Calculated properties

Task: estimate the PET-MAD-S 1.6 (machine-learned potential) result for FrRb3TeSe (I212121).
Answer: energy relative to the composition-weighted average of FrRb3Te2 and FrRb3Se2 in their P-4m2 forms 5.621 meV per atom